reaction of TiH3Cl with H2 to form TiH4 and HCl in the gas phase by CCSD(T)//ωB97X-D3(BJ) (remark: the same calculation in ωB97M-V missed its lab check on transition metals' reaction enthalpies) => H(products) − H(reactants) at 298 K 210.2 kJ mol⁻¹